First-principles data

WC-type VN by DFT (r2SCAN) => bulk modulus 358 GPa [experiment: VN (B1, Fm-3m): bulk modulus 268 GPa (film on MgO substrate)]
MnP-type PtGe [Pnma], (001) surface by DFT-PBEsol => work function 4.7 eV
CoFe₃In₃SnO₁₂ [Cmc2₁] by r²SCAN+U (remark: the magnetic order is undecided) => net moment 0.1 μB per atom
Pt₂Ga₂Te₅ [P3m1] by r²SCAN+rVV10 => density 8.01 g/cm³, energy above competing phases 84 meV/atom, cohesive energy 3.80 eV/atom, states at Fermi level 0.22 per eV per atom
ZnPd₂SiO₅ [P2/m] by DFT (r2SCAN) => net moment 0.0 μB per atom
YIn2N3 [Pnnm] by DFT (r2SCAN) => net moment 0.0 μB per atom
Zr2As2Te [P21/m] by r²SCAN+rVV10 => calculated band gap 0.0 eV
Au₂RuO₃ [C2/m] by DFT (r2SCAN) => largest atomic moment 0.69 μB, magnetisation 0.00 T, size of the spin polarisation at Fermi level 0.00 %, lead of parallel spins over the best other order -11 meV per magnetic atom
WMo₂N [Pmma] by DFT (r2SCAN) => density 12.47 g/cm³, energy above competing phases 68 meV/atom, cohesive energy 6.21 eV/atom, states at Fermi level 0.57 per eV per atom
Fe₂VO₅ [Cc] by r²SCAN+U => largest atomic moment 3.92 μB, magnetisation 0.00 T, lead of parallel spins over the best other order -120 meV per magnetic atom
La2Mo2O9 [P1] by hybrid DFT (HSE06) => calculated least direct gap 4.15 eV
antiperovskite Mg₃SbN, (1 0 0) facet by DFT (r2SCAN) => surface energy 1.0 J/m²
SrY2NiO5 [C2/c] by r²SCAN+U => volume 13 Å³ per atom
SrMnN₂ [I4̄2d] by DFT (r2SCAN) => volume 14 Å³ per atom
MoMnC [Fdd2] by DFT-PBEsol => net moment 0.0 μB per atom
Sr2YPSe6 [Cmc21] by DFT (r2SCAN) => volume 30 Å³ per atom
Hf₈MnB₁₈ [R3̄m], double counting: fixed, bands: r2scan, kelvin: 600 by r²SCAN+DMFT at 600 K with a fixed double counting, paramagnetic => paramagnet's gap by DMFT 0.0 eV, lasting local moment by DMFT 2.76 μB, instantaneous local moment by DMFT 3.16 μB
La₂Pd₂S₅ [P2₁/m] by r²SCAN+rVV10 => density 5.47 g/cm³, energy above competing phases 157 meV/atom, cohesive energy 5.10 eV/atom, states at Fermi level 0.37 per eV per atom
Ba₂PtSiO₆ [P2₁/c] by DFT (r2SCAN) => energy of formation -2.5 eV per atom
K₃As [P6₃/mmc] by r²SCAN+rVV10 => energy to give off solid As 1.87 eV per As atom
CaCuNiTe₃ [P1] by DFT (r2SCAN) => density 5.87 g/cm³, energy above competing phases 57 meV/atom, cohesive energy 3.60 eV/atom, states at Fermi level 0.36 per eV per atom
Zn₃Mn₅O₈ [R3̄m] by r²SCAN+U => density 5.92 g/cm³, energy above competing phases 52 meV/atom
NbCrSn₄ [F222], (0 1 1) facet by DFT (r2SCAN) => surface energy 0.8 J/m²
CuGa₃O₅ [Pnma] by DFT (r2SCAN) => energy of formation -1.8 eV per atom